First-principles data

- MoP (space group P-6m2), Co migration by the vacancy mechanism, on P's site, paired with a vacancy of P: optB86b-vdW on r2SCAN geometries magnetic moment of Co (in the lowest state) 0.85 μB